PET-OMat-S (machine-learned potential) gives NiPdFe$_{2}$ (space group Pmm2) a lowest optical phonon at the zone centre (negative if imaginary) of 107.7 cm⁻¹.
MACE-MPA-0 (machine-learned potential) predicts that La3Ni2B2N3 (space group I4/mmm) (+2.4% biaxial strain in the (001) plane) has an energy relative to the unstrained cell of 10.01 meV/atom and a mean in-plane stress, positive in tension of 4.534 GPa.
GW (G₀W₀@PBE) gives SnGeSSe (space group R3m) a calculated band gap of 0.45 eV.
r²SCAN+D4 predicts that RbPF6 (space group R-3) has a formation energy of -3.05 eV per atom.
optB88-vdW predicts that Ti$_{4}$HfCN$_{4}$ (space group Imm2) (keeping the HfZr$_{4}$CN$_{4}$ lattice) has a calculated band gap of 0.00 eV.
r²SCAN+rVV10 predicts that lithium bismuthate (space group R$\bar{3}$c) (remark: doubtful) has a hole mass (harmonic mean over directions) of 2.891 m_e.
RPBE predicts that TaCoAl2 (space group P4/mmm) has a density of states within about 0.2 eV of the Fermi level of 0.670 states/eV per atom and a mean Fermi velocity of 3.832 10⁵ m/s.
r2SCAN meta-GGA predicts that Na3Li5CrO6 (space group P63cm) has a largest spin moment on one atom of 1.860 μB.